crystal	space group	case	expt.	theory	formation energy [eV/atom]
tetradymite-type Sb2Te2Se	-	-	-	r2SCAN+D4	-0.19
CuIn4O3(OH)9	P1	-	-	r2SCAN+rVV10	-1.35
PaN2 (protactinium nitride)	Fm-3m	-	-	r2SCAN	-1.42
Mg5Se3 (magnesium selenide)	Cmcm	-	-	r2SCAN+rVV10	-1.07
MnFeSb (manganese iron antimonide)	P63mc	-	-	r2SCAN	0.10
VCu3P2 (vanadium copper phosphide)	C2/m	-	-	r2SCAN+rVV10	-0.31
Cu2MnGeO4	C222	-	-	r2SCAN+U	-1.37
V2MoO7 (vanadium molybdenum oxide)	P-1	-	-	r2SCAN+U+rVV10	-2.22
Pt3P4 (platinum phosphide)	P21/c	without spin polarization	-	r2SCAN+rVV10	-0.64
CuZr2MoN4 (copper zirconium molybdenum nitride)	P1	-	-	r2SCAN	-1.12
SrCuCrF6 (strontium copper chromium fluoride)	I4/mmm	-	-	r2SCAN+U	-2.92
YCrNbO6 (yttrium chromium niobium oxide)	P2/c	-	-	r2SCAN+U	-3.02
MoAl5	P6322	-	-	r2SCAN	-0.27
Ti-Co-Pd-Sn compound Ti4Co2Pd3Sn4	P42/nmc	-	-	r2SCAN	-0.52
Sr2SmMgN3 (strontium samarium magnesium nitride)	P21	-	-	r2SCAN	-0.99
Bi2SbTe5	C2/m	-	-	r2SCAN+rVV10	-0.19
NbMoC	Fdd2	-	-	r2SCAN	-0.37
LaHfSbO5	Pca21	-	-	r2SCAN+rVV10	-3.05
Ca10Ti3O16 (calcium titanium oxide)	R-3m	without spin polarization	-	r2SCAN	-3.31
CsPbVSe4 (cesium lead vanadium selenide)	P21/c	-	-	r2SCAN+rVV10	-0.94
ordered CuI0.75Br0.25	Pm	-	-	r2SCAN	-0.24
Mn3B2N	Cmmm	-	-	r2SCAN	-0.47
YFeSi2 (yttrium iron silicide)	Cmcm	-	-	r2SCAN	-0.60
AgNiPS4	Pnma	-	-	r2SCAN+rVV10	-0.27
Na4CaCd3Zr2O10	P-1	-	-	PBE0	-2.21
Ba3HfO5	P4/mmm	-	-	r2SCAN	-3.26
tungsten hemicarbide	Pbcn	-	W2C (hexagonal): formation enthalpy -26.4 kJ/mol (298 K)	r2SCAN	-0.01
Ni2SiO5	P-1	-	-	r2SCAN+U	-1.77
K2CrSe3 (potassium chromium selenide)	C2/c	-	-	r2SCAN+rVV10	-1.04
Y-Ag-Ga compound Y4AgGa3	Amm2	-	-	r2SCAN	-0.61
Hf2VN4 (hafnium vanadium nitride)	P63/mmc	-	-	r2SCAN	-1.57
Os2FeSi (osmium iron silicide)	Fm-3m	-	-	r2SCAN	-0.16